{"compound": "Ni6MnSe8", "space_group": "Fm-3m, no. 225", "system": "neutral selenium-site vacancy (V_Se) (6-fold site), periodic cell with 30 atoms", "method": "PBE", "mean radial displacement of the defect's first coordination shell (positive outward) [Å]": 0.049, "largest displacement of a host atom [Å]": 0.076}
{"compound": "ZrZn2Ga", "space_group": "P4/mmm, no. 123", "system": "neutral gallium-site vacancy (V_Ga), periodic cell with 32 atoms", "method": "PBEsol", "mean radial displacement of the defect's first coordination shell (positive outward) [Å]": -0.025, "largest displacement of a host atom [Å]": 0.034}
{"compound": "CdHgSSe", "space_group": "R3m", "system": "neutral S-on-Se antisite, 28-atom cell", "method": "r²SCAN", "mean radial displacement of the defect's first coordination shell (positive outward) [Å]": -0.086, "largest displacement of a host atom [Å]": 0.088}
{"compound": "PtPdSi", "space_group": "I-4m2, no. 119", "system": "neutral silicon-site vacancy (V_Si), periodic cell with 24 atoms", "method": "r²SCAN", "mean radial displacement of the defect's first coordination shell (positive outward) [Å]": -0.027, "largest displacement of a host atom [Å]": 0.080}
{"compound": "Au2O3", "space_group": "Fdd2", "system": "neutral O vacancy (3-fold site), 30-atom cell", "method": "PBE", "mean radial displacement of the defect's first coordination shell (positive outward) [Å]": -0.082, "largest displacement of a host atom [Å]": 0.806}
{"compound": "Cd4Se3Te", "space_group": "P3m1", "system": "neutral Se vacancy (site 1 of 3), 32-atom cell", "method": "PBE", "mean radial displacement of the defect's first coordination shell (positive outward) [Å]": -0.106, "largest displacement of a host atom [Å]": 0.817}
{"compound": "KLaTi2O6", "space_group": "Amm2, no. 38", "system": "neutral oxygen-site vacancy (V_O) (site 2 of 3), periodic cell with 40 atoms", "method": "PBEsol", "mean radial displacement of the defect's first coordination shell (positive outward) [Å]": 0.059, "largest displacement of a host atom [Å]": 0.160}
{"compound": "NbSiC2", "space_group": "P3m1, no. 156", "system": "neutral niobium-site vacancy (V_Nb) (site 1 of 3), periodic cell with 48 atoms", "method": "PBEsol", "mean radial displacement of the defect's first coordination shell (positive outward) [Å]": 0.033, "largest displacement of a host atom [Å]": 0.153}